[r2SCAN+rVV10] amorphous Hf2Si2O5N2, reaction Hf-N + HCl → Hf-Cl + H-N of one molecule with one Hf-N bond, at one 2.06 Å bond picked for a low product, with the attacked Hf bonded to 5 O and 1 N, and the leaving N to 1 Si and 2 Hf at angles of 100° and 120° to the bond, in the product (remark: a learned potential made the glass; other bonds change too; the molecule falls apart with no barrier; the attacked bond doesn't fully break): q_Bader(attacked Hf) = 2.62 e, Bader charge of the leaving nitrogen = -1.80 e, Bader charge of the molecule-derived Cl = -0.70 e, partial charge (Bader) on the transferred H = 0.39 e